First-principles data

With HSE06, we obtain for monoclinic Al$_2$B$_4$AsP$_3$Sb$_2$ in Cm a shear modulus (Hill average) of 80.94 GPa, a Young's modulus (Hill average) of 194.6 GPa, an energy of mixing from AlB2P2Sb and AlB2As2Sb in the P3m1 structure of -24.87 meV/atom, a Poisson's ratio (Hill average) of 0.202, a Vickers hardness (empirical estimate) of 12.22 GPa and a longitudinal speed of sound in a polycrystal of 7.238 km/s.